Compound & Symmetry & Method & Result \\
\hline
C9H13Ga & P-1 & r2SCAN+rVV10 shifted to the HSE06 gap & long-wavelength refractive index 1.75; electronic dielectric constant 3.08; real refractive index (589 nm) 1.80; optical birefringence (λ → ∞) 0.233; double refraction for 589 nm light 0.265; Abbe value 24 \\
CaYMg$_{6}$ & Amm2, orthorhombic & r2SCAN meta-GGA & modulus of rigidity 11.4 GPa; modulus of elasticity 30.9 GPa; Poisson's ratio 0.36; density 2.20 g/cm^3; bulk modulus 36.5 GPa; elastic anisotropy index Aᵁ 13 \\